Simulation summary

| Compound | Space group | Case | Theory | Remark | Result | experiment |
|---|---|---|---|---|---|---|
| unsupported 6-cation-layer (001) slab cleaved from ferroelectric o-HfO<sub>2</sub> (Pca21) | - | polar axis c, 1×2 cell, with 2 × (OH⁻ added on the positive face and H⁺ added on the negative face), doped with 1 Al for Hf and 1 F for O per 52 Å² cell, dopants in the middle layers | r²SCAN+rVV10 | not checked against measurements; sensitive to the arrangement of H; its sign can depend on which middle layer the dopants took | ΔE<sub>vac</sub>(doped) − ΔE<sub>vac</sub>(undoped) with ΔE<sub>vac</sub> taken as positive minus negative polar face 0.03 eV | - |
| *Al(CH<sub>3</sub>)F<sub>2</sub> → *Al(CH<sub>3</sub>)F + *F over Ru(0001) | - | - | RPBE//rev-vdW-DF2 | - | activation barrier relative to the adsorbed reactant 0.97 eV; E<sub>TS</sub> − E(gas-phase reactant) 0.38 eV | - |
| H-covered Ge(001)-2×1, with its top layer of Si | - | reaction H* + H* → H2(g) (recombinative desorption) with one atom from each of two neighbouring top atoms that aren't dimerised (SiH-H and SiH-H), 2.56 nm² cell | HSE06-D3(BJ)//r²SCAN+rVV10 | not checked against measurements | energy change of reaction, final state = separated products 0.28 eV; reaction energy with products still adsorbed 0.25 eV; energy required to desorb the gaseous product 0.02 eV | - |
| zinc-blende AlAs | F-43m | 300 K, relaxation-time approximation | PBEsol (partly with r²SCAN force constants) + Boltzmann transport (3- and 4-phonon and isotope scattering) | - | phonon mean free path ℓ at which the normalised accumulated κ is 10% 51 nm; phonon mean free path ℓ at which the normalised accumulated κ is 50% 300 nm; phonon mean free path ℓ at which the normalised accumulated κ is 90% 2500 nm | - |
| amorphous HfO<sub>2</sub> surface with an OH density of 6.7 nm⁻² | - | H2O adsorbed on a full inhibitor layer of butylphosphonic acid (bound by BuPO3H2 + OH* → PC4H10O3* + H2O; 3.3 per nm²), A = 1.19 nm² per cell | rev-vdW-DF2//r²SCAN+rVV10 | r2SCAN+rVV10 missed its lab check on layers' densities and losses; includes a rearrangement of the surface; one patch of a glass that a learned potential made | non-dissociative adsorption energy (negative if bound) -0.72 eV | - |
| α-quartz SiO2 | P3221 | N on O's site next to interstitial Cu, charge +2, spin 1, about C1 symmetry, nucleus: Si with 3 O at 1.57 to 1.64 Å and 1 N at 1.77 Å, 1.77 Å from the atom with the most spin, mean of 2 alike | DD-PBE0 on HSE06 geometries | - | net unpaired spin inside the atomic Voronoi polyhedron -0.001 electrons | - |
| alpha-Ta<sub>2</sub>C | - | - | RPBE | - | unit-cell edge length a 3.136 Å; lattice parameter c 4.984 Å | a = 3.091 Å (α, hexagonal) |
| wurtzite ZnO | - | N–H complex (N<sub>O</sub>–H<sub>i</sub>), charge +1, spin 1/2, about Cs symmetry, nucleus: Zn with 3 O at 1.90 to 1.93 Å and 1 H at 2.09 Å, 2.76 Å from the atom with the most spin | HSE06 hybrid DFT | the isotropic part lacks core polarization | ⁶⁷Zn A-tensor principal value closest to zero -6.64 MHz; ⁶⁷Zn HFC tensor eigenvalue of intermediate magnitude -9.04 MHz; ⁶⁷Zn HFC tensor eigenvalue of greatest magnitude -9.88 MHz | - |
| hexagonal WRh<sub>3</sub> | No. 194 | - | RPBE | not checked against measurements | ħ²ω_p² (Drude, E ∥ a) 17.3 eV²; (ħω_p,c)² 21.0 eV² | - |
| porous organosilica glass (SiCOH) with Me/Si = 2/3 (simulation cell: Si<sub>27</sub>C<sub>18</sub>O<sub>45</sub>H<sub>54</sub>) | - | reaction Si-CH3 + H2O → Si-OH + CH4 of one molecule with one Si-CH3 bond, one typical bond, r = 1.84 Å, θ(Si–C–X) = 111°/111°/112°, nearest neighbors of attacked Si: 3 O and 1 C, of leaving C: 3 H and 1 Si | rev-vdW-DF2 on r²SCAN+rVV10 geometries | the same calculation in r2SCAN+rVV10 missed its lab check on reaction energies; the glass is a bond-switching model | energy change on reaction (starting from the free gas and the empty glass, by-product lost to the gas phase, negative if energetically favoured) -1.08 eV | - |
| gas-phase dissociation Ir(acac)(C2H4)⁻ → Ir(C2H4)⁻ + acac | - | acac: acetylacetonato | ωB97M-V//ωB97X-D3(BJ) | not checked against measurements; a ground state's spin is unsure; spin-contaminated | energy of dissociation at 0 K 4.42 eV | - |
| gaseous BrNO | - | name: nitrosyl bromide | ωB97M-V//ωB97X-D3(BJ) | - | N-centred 2p character of the orbital holding the additional electron in the fragmented anion 62 %; O-centred 2p character of the orbital holding the additional electron in the fragmented anion 37 %; spatial extent (rms radius) of the excess-electron orbital in the fragmented anion 1.1 Å | - |